Crystal & Case & Theory & Remark & Result \\
\hline
bare W(110) surface & reaction [C4H7O]* + Hf(OtBu)4 → OtBu* + [C4H7O]Hf(OtBu)3* (Hf(OtBu)4 = tetrakis(tert-butoxo)hafnium) at a full inhibitor layer of butanal (bound by butanal → C4H7O* + ½ H2; 4.0 per nm²), cell footprint 1.48 nm² & r²SCAN+rVV10 & not checked against measurements; from a constrained structure, not a true saddle & apparent activation energy relative to the separated reactants 3.85 eV; activation barrier relative to the adsorbed state 4.63 eV \\
amorphous HfO2 with 6.7 OH per nm² & reaction O-H* + Hf(NEtMe)4 → O-Hf(NEtMe)3* + HNEtMe (Hf(NEtMe)4 = tetrakis(ethylmethylamido)hafnium) at a full inhibitor layer of bis(dimethylamino)dimethylsilane (bound by SiMe2(NMe2)2 + H* → SiC4H12N* + C2H7N; 1.7 per nm²), 1.19 nm² cell & HSE06-D3(BJ)//r²SCAN+rVV10 & not checked against measurements; a surface atom is drawn up, over an unknown barrier; an unconfirmed saddle; one patch of a glass that a learned potential made & apparent activation energy relative to the separated reactants 0.68 eV; activation barrier relative to the adsorbed state 1.82 eV; change in transition-state energy due to the inhibitor (inhibited − uninhibited, most favorable site on each) 2.87 eV \\
bare Ru(0001) surface & reaction Hf(NEtMe)4 → C12H31HfN4* + H* (by C-H scission; Hf(NEtMe)4 = tetrakis(ethylmethylamido)hafnium) at a full inhibitor layer of aniline (bound by aniline → C6H6N* + ½ H2; 1.9 per nm²), cell footprint 1.57 nm² & r²SCAN+rVV10 & not checked against measurements & apparent activation energy relative to the separated reactants -0.34 eV; activation barrier relative to the adsorbed state 0.85 eV; change in transition-state energy due to the inhibitor (inhibited − uninhibited, most favorable site on each) 3.11 eV; ΔEr for forming the adsorbed products from the non-interacting reactants -1.08 eV \\
amorphous Si3N4 with 4.3 NH2 and 4.3 NH per nm² & reaction [C5H9O2]* + Mo(CO)6 → [C5H9O2]Mo(CO)5* + CO at a full inhibitor layer of pivalic acid (bound by tBuCOOH + NH2* → C5H9O2* + NH3; 3.4 per nm²), less one molecule per cell,, 1.16 nm² cell & r²SCAN+rVV10 & not checked against measurements; its edge-sharing tetrahedra may be unusually reactive; one patch of a glass that a learned potential made; the slab has a lower form & apparent activation energy relative to the separated reactants 0.80 eV; activation barrier relative to the adsorbed state 1.38 eV; ΔEr for forming the adsorbed products from the non-interacting reactants 0.42 eV; reaction energy to the fully separated products, referenced to the separated reactants 0.43 eV \\
amorphous SiO2 with 4.1×10¹⁴ OH/cm² & reaction O-[C8H11O2Si]* + HfCp(NMe2)3 → O-Hf(C5H5)(NMe2)2* + [C8H11O2Si]NMe2 (HfCp(NMe2)3 = (cyclopentadienyl)tris(dimethylamido)hafnium) at a full inhibitor layer of trimethoxy(phenyl)silane (bound by SiPh(OMe)3 + H* → SiC8H11O2* + CH4O; 2.1 per nm²), less one molecule per cell,, cell footprint 1.45 nm² & rev-vdW-DF2//r²SCAN+rVV10 & not checked against measurements; an unconfirmed saddle; one patch of a glass that a learned potential made; the reference layer relaxed to a lower form; the slab has a lower form & apparent activation energy relative to the separated reactants 0.85 eV; activation barrier relative to the adsorbed state 1.85 eV \\
bare Mo(110) surface & reaction MoO2(acac)2 → MoO2(acac)2* (between the inhibitors; MoO2(acac)2 = bis(acetylacetonato)dioxomolybdenum) at a full inhibitor layer of bis(dimethylamino)dimethylsilane (bound by SiMe2(NMe2)2 → SiC6H17N2* + ½ H2; 2.0 per nm²), cell footprint 1.54 nm² & r²SCAN+rVV10 & not checked against measurements; the inhibitors move aside, over an unknown barrier; the top may be a constrained point on the way into the layer & apparent activation energy relative to the separated reactants -0.10 eV \\
amorphous Al2O3 with 7.2 OH per nm² & reaction O-[C3H9Si]* + HfCl4 → O-HfCl3* + [C3H9Si]Cl at a full inhibitor layer of (dimethylamino)trimethylsilane (bound by SiMe3(NMe2) + H* → SiC3H9* + C2H7N; 2.7 per nm²), 1.11 nm² cell & HSE06-D3(BJ)//r²SCAN+rVV10 & not checked against measurements; one patch of a glass that a learned potential made; the slab has a lower form & apparent activation energy relative to the separated reactants 0.35 eV; activation barrier relative to the adsorbed state 1.28 eV; ΔEr for forming the adsorbed products from the non-interacting reactants -0.56 eV; reaction energy to the fully separated products, referenced to the separated reactants -0.92 eV \\
bare TiN(100) surface & reaction RuO4 → RuO3* + O* at a full inhibitor layer of benzotriazole (bound by benzotriazole → C6H4N3* + ½ H2; 5.0 per nm²), less one molecule per cell,, cell footprint 1.78 nm² & rev-vdW-DF2//r²SCAN+rVV10 & not checked against measurements; the top may be a constrained point on the way into the layer & apparent activation energy relative to the separated reactants 0.49 eV; change in transition-state energy due to the inhibitor (inhibited − uninhibited, most favorable site on each) 6.11 eV \\
bare Cu(111) & reaction Ru(dmbd)(CO)3 → Ru(dmbd)(CO)2* + CO* (Ru(dmbd)(CO)3 = tricarbonyl(2,3-dimethylbutadiene)ruthenium) at a full inhibitor layer of butanethiol (bound by BuSH → C4H9S* + ½ H2; 6.1 per nm²), less one molecule per cell,, 1.48 nm² cell & optB88-vdW//r²SCAN+rVV10 & not checked against measurements; a higher saddle may lie on the way; the inhibitors move aside, over an unknown barrier; the top may be a constrained point on the way into the layer & apparent activation energy relative to the separated reactants 1.96 eV \\